DFT results

optB88-vdW run on Au₃KS₂ [C2/m] (remark: doubtful: it includes the strain energy of another functional's geometry) finished: ΔEf = -0.37 eV atom⁻¹
r2SCAN+rVV10 run on alpha-GeS finished: ΔEf = -0.32 eV atom⁻¹ [measured: formation enthalpy -69 kJ/mol (298 K)]
GGA-PBEsol run on TaVS5 [P21/m] finished: ΔEf = -0.59 eV atom⁻¹
RPBE run on rock-salt VN [Fm-3m] finished: ΔEf = -0.83 eV atom⁻¹ [measured: formation enthalpy -217 kJ/mol (cubic)]
GGA-PBEsol run on Ga3PAsSb [P3m1] finished: ΔEf = -0.22 eV atom⁻¹
LAK run on HgPb₃Se₄ [R-3m] (remark: doubtful: it includes the strain energy of another functional's geometry) finished: ΔEf = -0.48 eV atom⁻¹
r²SCAN run on Ti₂W₂Si₃Ge [Pm] (remark: doubtful: it includes the strain energy of another functional's geometry) finished: ΔEf = -0.19 eV atom⁻¹
LDA run on Bi₂MnTe₄ [R-3m] finished: ΔEf = -0.07 eV atom⁻¹
GGA-PBEsol run on TiZrSr₂O₆ [P4/mmm] finished: ΔEf = -3.30 eV atom⁻¹
LDA run on Tl2InScF6 [Fm-3m] (remark: doubtful: it includes the strain energy of another functional's geometry) finished: ΔEf = -2.68 eV atom⁻¹
LAK run on AlRuCo [F-43m] (remark: doubtful: it includes the strain energy of another functional's geometry) finished: ΔEf = 0.08 eV atom⁻¹
GGA-PBE run on Cd₄HgS₄Se [I-4m2] (remark: doubtful: it includes the strain energy of another functional's geometry) finished: ΔEf = -0.48 eV atom⁻¹
GGA-PBEsol run on Hf₂Si₂PI [P4mm] finished: ΔEf = -0.73 eV atom⁻¹
LDA run on NbTiSr₂O₆ [P4/mmm] (remark: doubtful: it includes the strain energy of another functional's geometry) finished: ΔEf = -3.39 eV atom⁻¹
GGA-PBE run on TiZrN₂ [P-6m2] finished: ΔEf = -1.62 eV atom⁻¹
PBE+U run on Na3CoNi4O8 [C2/m] finished: ΔEf = -1.37 eV atom⁻¹
LDA run on AlZnCuSb₂ [Pmmm] finished: ΔEf = 0.24 eV atom⁻¹
PET-MAD-S 1.6 (machine-learned potential) run on Pb₃C₂Ge [P3m1] finished: ΔEf = 1.14 eV atom⁻¹
MACE-MPA-0 (machine-learned potential) run on Sn₂Ge₃Si₃ [P3m1] finished: ΔEf = 0.09 eV atom⁻¹
PBE+D3(BJ) run on Mg₂SbTe₂ [P6₃/mmc] finished: ΔEf = -0.28 eV atom⁻¹
LDA run on Co₁₂FeMn₃ [P4/mmm] finished: ΔEf = -0.01 eV atom⁻¹
MACE-MPA-0 (machine-learned potential) run on GeSb [F-43m] finished: ΔEf = 0.26 eV atom⁻¹
GGA-PBEsol run on LaPd2Al3 [P6/mmm] finished: ΔEf = -0.84 eV atom⁻¹
SevenNet-l3i5 (machine-learned potential) run on Cr₂PI [Pmn2₁] (remark: doubtful) finished: ΔEf = -0.20 eV atom⁻¹
PBE+U run on AlInCo₄O₇ [P6₃/mmc] finished: ΔEf = -1.83 eV atom⁻¹
GGA-PBE run on SnCdNa₂ [P6₃/mmc] finished: ΔEf = -0.22 eV atom⁻¹
PET-OMAD-S (machine-learned potential) run on Sn2SiC [Cm] finished: ΔEf = 0.55 eV atom⁻¹
PET-MAD-S 1.6 (machine-learned potential) run on AgLi₂HF₂ [P-3m1] finished: ΔEf = -1.59 eV atom⁻¹
LAK run on TiZrBa₂O₆ [Fm-3m] (remark: doubtful: it includes the strain energy of another functional's geometry) finished: ΔEf = -3.53 eV atom⁻¹
r²SCAN run on PtCoRuSi₆ [P3m1] (remark: doubtful: it includes the strain energy of another functional's geometry) finished: ΔEf = -0.37 eV atom⁻¹
MACE-MPA-0 (machine-learned potential) run on rhombohedral CuScO₂ finished: ΔEf = -2.51 eV atom⁻¹
GGA-PBE run on Au₈HfBaSb₄ [C2/m] finished: ΔEf = -0.17 eV atom⁻¹